Task: estimate the HSE06 result for a Si dangling bond (backed by three Si, a centre of the Pb family) with B in place of the Si near the interface of SiO2 on Si(001), model 3 (z = 0.9 Å into Si, with z = 0 at interface 1) (remark: one site in one model).
Answer: total spin magnetisation in charge state 0 0.00 μB, closest-neighbor bond length of the B atom, to Si, charge state 0 1.984 Å and IAO partial charge on B (charge state 0) -0.51 e

Task: estimate the HSE06 result for an In vacancy with added H near the interface of amorphous HfO2 on amorphous In2O3 (3.0 Å into the amorphous In2O3 from interface 1) (remark: one site in one model).
Answer: total spin magnetisation in charge state 0 2 μB, closest-neighbor bond length of the H atom, to O, charge state 0 0.981 Å, IAO partial charge on H (charge state 0) 0.37 e and maximum Hirshfeld spin moment on a single atom (O), charge state 0 0.91 μB

Q: What does HSE06 give for H interstitial defect in the vicinity of the nitrided SiO2/4H-SiC{0001} polar-face interface (1.5 Å into the amorphous SiO2 from interface 1, the Si face, (0001), of 4H-SiC against nitrided SiO2, bonded to 1 C at charge +2, bonded to 1 C at charge -1) (remark: one site in one model)?
A: The total spin magnetisation in charge state +1 is 0.00 μB, the closest-neighbor bond length of the H atom, to C, charge state +1 is 1.094 Å and the IAO partial charge on H (charge state +1) is 0.19 e.

Q: What does HSE06 give for V_O with 2 added H near the a-Al2O3/a-InGa3Zn2O8 interface (at a depth of 1.1 Å in amorphous InGa3Zn2O8 from interface 1) (remark: one site in one model)?
A: The total spin magnetisation in charge state +1 is 1 μB and the maximum Hirshfeld spin moment on a single atom (Ga), charge state +1 is 0.18 μB.

Task: estimate the HSE06 result for Fe on Mo's site in free-standing monolayer 2H-MoTe2 (remark: may be a broken-symmetry spin state; such sites, shapes and spins missed their lab check).
Answer: M_tot (spin only, q = +2) 0.0 μB, M_tot (spin only, q = +1) 1 μB and M_tot (spin only, q = -1) 3 μB

Task: estimate the HSE06 result for V_O with 2 added H near the a-Al2O3/a-InGaZnO4 interface (at a depth of 2.0 Å in amorphous Al2O3 from interface 2) (remark: one site in one model; the passivant doesn't stay bonded at the defect; its depth differs with its charge).
Answer: total spin magnetisation in charge state +4 0.00 μB

Q: What does HSE06 give for hydrogen at an interstitial site near the junction of orthorhombic-phase HfO2(100) and amorphous SiO2 (0.8 Å deep in the amorphous SiO2 measured from interface #2, number of bonds: 1 to O for charge +1 e, 2 to Hf for charge -1 e) (remark: one site in one model; its depth differs with its charge)?
A: The total spin magnetisation in charge state -1 is 0.00 μB, the closest-neighbor bond length of the H atom, to Hf, charge state -1 is 1.954 Å and the IAO partial charge on H (charge state -1) is -0.24 e.

Task: estimate the HSE06 result for an O vacancy with added N near the interface of amorphous SiO2 on amorphous InGaZnO4 (model 2) (0.4 Å into the amorphous SiO2 from interface 1) (remark: one site in one model).
Answer: total spin magnetisation in charge state -1 0.00 μB, closest-neighbor bond length of the N atom, to Si, charge state -1 1.671 Å and IAO partial charge on N (charge state -1) -1.10 e

Task: estimate the HSE06 result for an O vacancy near the interface of Al2O3 on GaN(0001) (3.6 Å into the amorphous Al2O3 from interface 1, the Ga face, (0001), of GaN against Al2O3, at a site bonded to 3 Al) (remark: one site in one model).
Answer: total spin magnetisation in charge state +1 1 μB, d_min(Al–Al) across the vacancy, q = +1 3.39 Å and maximum Hirshfeld spin moment on a single atom (Al), charge state +1 0.38 μB

Task: estimate the HSE06 result for near-interfacial V_O defect with one F atom added, a-Al2O3 on a-SiO2 (at a depth of 0.6 Å in amorphous Al2O3 from interface 1) (remark: one site in one model).
Answer: total spin magnetisation in charge state +1 0.00 μB, closest-neighbor bond length of the F atom, to Si, charge state +1 1.626 Å and IAO partial charge on F (charge state +1) -0.46 e

Q: What does HSE06 give for a regular As-As bond near the interface of Al2O3 on As-terminated In0.5Ga0.5As(001) (1.2 Å into the In0.5Ga0.5As from interface 1, the upper As-terminated (001) face of In0.5Ga0.5As against Al2O3, at a site bonded to 1 As + 1 Ga + 1 In) (remark: one site in one model)?
A: The total spin magnetisation in charge state +1 is 1 μB, the d_min(As–As) across the vacancy, q = +1 is 4.29 Å and the maximum Hirshfeld spin moment on a single atom (As), charge state +1 is 0.66 μB.

Task: estimate the HSE06 result for an O vacancy with 2 Al in place of Hf and Zr beside it near the interface of orthorhombic Hf0.5Zr0.5O2(100) on amorphous SiO2 (0.3 Å into the orthorhombic Hf0.5Zr0.5O2 from interface 1) (remark: one site in one model).
Answer: total spin magnetisation in charge state +1 1 μB and maximum Hirshfeld spin moment on a single atom (O), charge state +1 0.56 μB

Task: estimate the HSE06 result for V_O defect in the interface region of Si4O5N2 on Si(001) (distance to interface 1 = 1.5 Å, in a-Si4O5N2, Si coordination number 2) (remark: one site in one model).
Answer: total spin magnetisation in charge state 0 0.00 μB and d_min(Si–Si) across the vacancy, q = 0 2.43 Å

Task: estimate the r2SCAN result for a single Mg impurity in hydrogenated a-SiC with 42% H (charge +1 e, most stable site in each amorphous cell, cell-averaged) (remark: the glass is a bond-switching model; charge or spin leaves the guest in some cells).
Answer: net spin magnetization 1 μB

Task: estimate the r²SCAN+rVV10 result for free-standing monolayer h-BN with a ten-atom hole (two fused rings) whose 8 rim atoms each carry one H (in a periodic sheet of 94 atoms).
Answer: total magnetic moment μ_tot (spin contribution) 0.00 μB, radius of the widest straight channel through the sheet (to the nuclei) 2.17 Å, out-of-plane buckling 0.24 Å and largest displacement of an atom as the defect relaxes 0.45 Å

Q: What does HSE06 give for an N vacancy near the interface of Al0.25Ga0.75N strained in-plane to the GaN(0001) lattice (1.6 Å into the GaN from interface 1 (Ga-face (0001) GaN against Al0.25Ga0.75N), site bonded to 4 Ga) (remark: one site in one model)?
A: The total spin magnetisation in charge state -1 is 0.00 μB and the d_min(Ga–Ga) across the vacancy, q = -1 is 2.67 Å.

Task: estimate the HSE06 result for an adatom of Cs on free-standing monolayer 2H-WS2 (remark: a carrier spreads over the cell; such sites, shapes and spins missed their lab check).
Answer: M_tot (spin only, q = 0) 1 μB, nearest-neighbor Cs–S distance in charge state 0 3.44 Å, vertical height of Cs above the outermost atomic layer of the monolayer, charge state 0 2.89 Å and net Bader charge of Cs in the 0 charge state 0.91 e

Task: estimate the HSE06 result for free-standing 2H-MoS2 monolayer with Ba at the Mo site (remark: the same atoms are lower as another defect; the spin is unsure; such sites, shapes and spins missed their lab check).
Answer: M_tot (spin only, q = 0) 2 μB

Task: estimate the HSE06 result for Ti on Zn's site with added H near the interface of amorphous HfO2 on amorphous InGaZn4O7 (2.0 Å into the amorphous InGaZn4O7 from interface 1) (remark: one site in one model).
Answer: total spin magnetisation in charge state +3 0.00 μB

Task: estimate the HSE06 result for a silicon dangling bond with three silicon neighbors after fluorine addition, close to the interface of HfO2 with Si(001) (top interface HfO2/Si(001), no. 1, 0.6 Å on the Si side) (remark: one site in one model).
Answer: total spin magnetisation in charge state 0 0.00 μB, closest-neighbor bond length of the F atom, to Si, charge state 0 1.614 Å and IAO partial charge on F (charge state 0) -0.53 e

Q: What does HSE06 give for interstitial H near the interface of ZrO2/SiO2 on Si(001) (1.0 Å into the Si from interface 1, the upper (001) face of Si against SiO2, bonded to 2 Si at charge +1, bonded to 1 Zr at charge -1) (remark: one site in one model)?
A: The total spin magnetisation in charge state 0 is 1 μB, the closest-neighbor bond length of the H atom, to Si, charge state 0 is 1.552 Å, the IAO partial charge on H (charge state 0) is -0.18 e and the maximum Hirshfeld spin moment on a single atom (Si), charge state 0 is 0.28 μB.

Task: estimate the HSE06 result for a Si dangling bond (backed by three Si, a centre of the Pb family) near the interface of HfO2/SiO2 on Si(110) (0.8 Å into the Si from interface 1, the upper (110) face of Si against SiO2) (remark: one site in one model).
Answer: total spin magnetisation in charge state +1 0.00 μB, nearest-neighbor distance of the Si atom, to Si, charge state +1 2.299 Å and IAO partial charge on Si (charge state +1) 0.12 e

Task: estimate the HSE06 result for an O vacancy near the SiO2/Si3N4 interface (distance to interface 2 = 2.6 Å, in a-SiO2, Si coordination number 2) (remark: one site in one model).
Answer: total spin magnetisation in charge state +2 0.00 μB and d_min(Si–Si) across the vacancy, q = +2 4.33 Å

Task: estimate the HSE06+D3(BJ) result for an O dangling bond (backed by two Al) with added H near the interface of amorphous Al2O3 on monolayer MoS2 (1.7 Å into the amorphous Al2O3 from interface 1) (remark: one site in one model).
Answer: total spin magnetisation in charge state 0 0.00 μB

Q: What does HSE06 give for vacant O site near the boundary between non-crystalline ZrO2 and non-crystalline Al2O3 (distance to interface 1 = 5.7 Å, in a-ZrO2, Zr coordination number 3) (remark: one site in one model)?
A: The total spin magnetisation in charge state +1 is 1 μB, the d_min(Zr–Zr) across the vacancy, q = +1 is 3.84 Å and the maximum Hirshfeld spin moment on a single atom (Zr), charge state +1 is 0.54 μB.

Task: estimate the HSE06 result for a near-interface N dangling-bond defect (N bonded to two Si) with additional H in Si2N2O/Si(001) (at a depth of 4.6 Å in amorphous Si2N2O from interface 1) (remark: one site in one model).
Answer: total spin magnetisation in charge state 0 0.00 μB

Q: What does HSE06 give for oxygen vacancy near the interface of (0001)-oriented Al0.25Ga0.75N with Al2O3 (Al2O3/Al0.25Ga0.75N interface #1 (Ga-polar, (0001)), 2.7 Å on the amorphous Al2O3 side, bonded to 4 Al) (remark: one site in one model)?
A: The total spin magnetisation in charge state +2 is 0.00 μB and the d_min(Al–Al) across the vacancy, q = +2 is 2.68 Å.

Task: estimate the HSE06 result for a near-interface Si vacancy in SiO2/Si0.75Ge0.25(001) with the Si0.75Ge0.25 strained to match Si (3.3 Å into Si0.75Ge0.25 from interface no. 2, site having 1 Ge and 3 Si atoms as bonding partners) (remark: one site in one model; the defect moves or rebonds away from this site).
Answer: total spin magnetisation in charge state -1 1 μB, d_min(Si–Si) across the vacancy, q = -1 2.35 Å and maximum Hirshfeld spin moment on a single atom (Si), charge state -1 0.34 μB

Q: What does RPBE-D3(0) on r²SCAN+rVV10 geometries give for a lone F atom on a single substrate-free layer of pristine 2D h-BN (where the atom lands)?
A: The total magnetic moment μ_tot (spin contribution) is 1 μB.

Q: What does HSE06 give for hafnium in place of indium plus added hydrogen close to where amorphous Al2O3 meets the (001) surface of bixbyite-phase In2O3 (at a depth of 3.7 Å from interface 1 in bixbyite In2O3) (remark: one site in one model)?
A: The total spin magnetisation in charge state +2 is 0.00 μB.

Q: What does HSE06 give for V_N defect in the interface region of Si3N4 on Si(001) (distance to interface 1 = 3.7 Å, in a-Si3N4, Si coordination number 3) (remark: one site in one model)?
A: The total spin magnetisation in charge state -1 is 0.00 μB and the d_min(Si–Si) across the vacancy, q = -1 is 2.37 Å.

Task: estimate the HSE06 result for N on Se's site beside N on Se's site in the same plane in free-standing monolayer 2H-WSe2 (remark: such sites, shapes and spins missed their lab check).
Answer: M_tot (spin only, q = 0) 0.0 μB, M_tot (spin only, q = -1) 1 μB and M_tot (spin only, q = -2) 0.0 μB